Simulation summary

Compound, System, Method, Remark, Result
SiMe3Cl adsorbed on bare bixbyite Y2O3(111), "molecular adsorption, coverage 0.52 nm⁻²", r2SCAN+rVV10, "not checked against measurements; at best metastable, as a reacted form is lower in r2SCAN+rVV10", adsorption energy E_ads (negative = exothermic) -1.08 eV
"YCp3 adsorbed on hydroxylated α-Al2O3(0001), with 15.3 bridging OH per nm²", "molecular adsorption, coverage 0.73 nm⁻²", HSE06-D3//r2SCAN+rVV10, not checked against measurements, adsorption energy E_ads (negative = exothermic) -1.11 eV
HI on the Al-terminated (110) surface of Al₃Ta, -, r2SCAN+rVV10//rev-vdW-DF2, "the same calculation in rev-vdW-DF2 missed its lab check; some starts fell apart, so it may be short-lived", E_ads (negative if bound) -0.31 eV
atomic I adsorbed on Al/Sc-terminated Al3Sc(111) precovered with 13.8 Al per nm², 1.16 nm² of surface per periodic cell, RPBE//rev-vdW-DF2, the same calculation in rev-vdW-DF2 missed its lab check on clean surfaces, E_ads (negative if bound) -2.20 eV; adsorption energy relative to that on the clean surface (positive = destabilized) 0.31 eV
MoCl₅ on freestanding 1L-MoS₂, "molecular adsorption, coverage 0.72 nm⁻²", rev-vdW-DF2//r2SCAN+rVV10, not checked against measurements, adsorption energy E_ads (negative = exothermic) -0.48 eV
clean monoclinic HfO₂(001) substrate after NH₃ adsorption, "molecular adsorption, coverage 0.95 nm⁻²", ωB97M-V//r2SCAN+rVV10, "the surface is metastable, as it has a lower form", adsorption energy E_ads (negative = exothermic) -1.63 eV
Ru(chd)(CO)3 adsorbed on Ru(0001), "chd: 1,3-cyclohexadiene", r2SCAN+rVV10//rev-vdW-DF2, the same calculation in rev-vdW-DF2 missed its lab check, "E_ads (negative if bound) -4.39 eV; E_f (vs. Ru(s), CH₄(g), H₂O(g), H₂(g)) 9.20 eV"
(CH3)2AlCl adsorbed on unterminated MgO(100), "molecular adsorption, coverage 0.71 nm⁻²", RPA@PBEsol//r2SCAN+rVV10, "not checked against measurements; counts from the monomer, though the vapour can be largely dimers", adsorption energy E_ads (negative = exothermic) -1.95 eV